DFT results

compound & symmetry & system & functional & remark & result \\
\hline
NiRhFeMo & I-4m2, no. 119 & (100)-oriented surface, 9.1 Å slab & r²SCAN & doubtful & density of states within about 0.2 eV of the Fermi level 0.864 states/eV per atom; spin polarisation near the Fermi level -16.99 %; largest spin moment on one atom 3.130 μB \\
CuCoTi2 & P4mm, no. 99 & - & r²SCAN & - & density of states within about 0.2 eV of the Fermi level 0.874 states/eV per atom; mean Fermi velocity 2.330 10⁵ m/s; spin polarisation near the Fermi level -33.62 %; largest spin moment on one atom 1.453 μB \\
SnNi5As2 & - & slab cut parallel to the (001) plane, ca. 11 Å thick, in the ordered crystal's own setting & GGA-PBEsol & - & density of states within about 0.2 eV of the Fermi level 0.647 states/eV per atom \\
SnScO2 & R-3m, no. 166 & - & MS1 & - & density of states within about 0.2 eV of the Fermi level 0.102 states/eV per atom \\
Ge5Si3C2 & Imm2, no. 44 & (010)-oriented surface, 5.4 Å slab & LDA & - & density of states within about 0.2 eV of the Fermi level 0.266 states/eV per atom \\
MoTa & C2/m, no. 12 & (100)-oriented surface, 7.9 Å slab & MS0 & doubtful & density of states within about 0.2 eV of the Fermi level 0.704 states/eV per atom \\
Al3Cu7Ag2 & Imm2, no. 44 & (010)-oriented surface, 5.5 Å slab & GGA-PBEsol & - & density of states within about 0.2 eV of the Fermi level 0.368 states/eV per atom \\
RhTi & - & slab cut parallel to the (001) plane, about 8 Å thick, with nickel in place of the outermost rhodium & GGA-PBEsol & - & density of states within about 0.2 eV of the Fermi level 0.990 states/eV per atom \\
YAu2 & I4/mmm & (001) surface, 4.5 Å film & HSE06 & - & density of states within about 0.2 eV of the Fermi level 0.556 states/eV per atom \\
Sn2NbS6 & C2/m, no. 12 & 2D sheet, 2 layers thick & SOGGA & - & density of states within about 0.2 eV of the Fermi level 0.217 states/eV per atom \\
Ta2BSe2 & R-3m, no. 166 & 2D sheet, number of layers: 1 & r2SCAN+D3(BJ) & - & density of states within about 0.2 eV of the Fermi level 0.310 states/eV per atom \\
Zn3Pt & Pmmn, no. 59 & (100)-oriented surface, 4.4 Å slab & HSE06 & - & density of states within about 0.2 eV of the Fermi level 0.297 states/eV per atom \\
Hf5RuRh4 & - & (110) film, about 9 Å thick & GGA-PBEsol & - & density of states within about 0.2 eV of the Fermi level 0.589 states/eV per atom \\
Ni3CuAl2 & P4/mmm & (110) surface, 4.1 Å film & MS-B86bl & - & density of states within about 0.2 eV of the Fermi level 0.519 states/eV per atom \\
TaNb9 & P4/mmm & (101) surface, 12.8 Å film & r²SCAN & - & density of states within about 0.2 eV of the Fermi level 1.087 states/eV per atom \\
AgAuTiMg & F-43m, no. 216 & (110)-oriented surface, 4.6 Å slab & HSE06 & - & density of states within about 0.2 eV of the Fermi level 0.562 states/eV per atom \\